Pt2GeSi (Fm-3m); MS2; volume per atom: 15 Å³/atom